DFT results

We ran HSE06 on OsPbTl₂O₆ in R3̄ and found that its theoretical direct band gap is 0.86 eV.